Calculated properties

## interstitial H2O (molecular or as 2 OH) in amorphous InGaZnO4 quenched at 270 K/ps, at a site beside a void where it rests at charge 0 as two hydroxyls, with O bonded to Ga at 1.88 Å, In at 2.14 Å, and O bonded to Ga at 1.90 Å, In at 2.24 Å, Fermi level at the conduction band minimum, against water vapour
DFT (r2SCAN) results
remark: a learned potential made the glass; not checked against measurements, and a related check on crystals missed; without dispersion; one site in one model; includes a lasting rearrangement of the glass
formation energy (charge 0): -1.48 eV

## SiH2SiH2 on the Ni/Si-terminated (111) surface of NiSi
rev-vdW-DF2 results
remark: this method missed its lab check
formation energy (against SiH4(g) and H2(g)): -1.33 eV

## cyclic C(CH2CH3)CH2CH2CH2CH2 adsorbed on the Rh(111) surface
rev-vdW-DF2 results
remark: this method missed its lab check
formation energy (against CH4(g) and H2(g)): 4.45 eV

## OH on Si-terminated tetragonal MoSi2(112)
optB88-vdW//rev-vdW-DF2 results
remark: the same calculation in rev-vdW-DF2 missed its lab check
formation energy (against H2O(g) and H2(g)): -1.40 eV

## adsorbed Ir atom on O-covered Ir(111) (O coverage 7.8 nm⁻²), periodic surface cell of 1.03 square nanometres
RPBE//rev-vdW-DF2 results
remark: the same calculation in rev-vdW-DF2 missed its lab check on clean surfaces
formation energy (against Ir(s)): 0.95 eV
change in adsorption energy from the clean surface (positive if weaker): -0.76 eV

## near-interfacial oxygen vacancy in the Al2O3/Al0.25Ga0.75N(0001) system, 3.2 Å into amorphous Al2O3 from interface 2 (N face, (000-1), of Al0.25Ga0.75N), site bonded to 3 Al, E_F at the Al0.25Ga0.75N VBM, relative to O2 molecules
DFT (r2SCAN) results
remark: one site in one model; includes a wider rearrangement of the stack; not converged with the cell's size; a lower structure may be missing; not checked against measurements
formation energy (charge +2): 1.74 eV

## PF2O* on Mo(110)
rev-vdW-DF2 results
remark: this method missed its lab check
formation energy (against H2O(g), PH3(g), HF(g) and H2(g)): -3.68 eV

## interstitial O in amorphous In-Ga-Zn oxide (In:Ga:Zn = 3:1:1), at a site where it rests at charge 0 as a peroxide ion, with O bonded to Ga at 2.08 Å, In at 2.11 Å, and O bonded to In at 2.18 Å, In at 2.24 Å, In at 2.43 Å, Fermi level at the conduction band minimum, against ½O2
HSE06 (relaxed in HSE06) results
remark: a learned potential made the glass; not checked against measurements, and a related check on crystals missed; one site in one model
formation energy (charge 0): 1.07 eV
formation energy (charge -2): -0.85 eV